Simulation summary

r2SCAN ΔSCF on r2SCAN+rVV10 geometries gives a C atom (in a molecule with no bond to the surface; bonded to 3 H and C) of intact adsorbed EtI on amorphous SiO2 with 4.1 OH per nm² (coverage 0.69 per nm²) (remark: not checked against measurements; one small patch, and a learned potential made the glass; the surface is metastable, as it has a lower form) a core-level C 1s binding-energy shift (relative to C bonded to 3 H and C in gaseous EtI) of -0.88 eV, an initial-state part of the C 1s shift (relative to C bonded to 3 H and C in gaseous EtI) of -0.01 eV and a final-state (screening) part of the C 1s shift (relative to C bonded to 3 H and C in gaseous EtI) of -0.87 eV.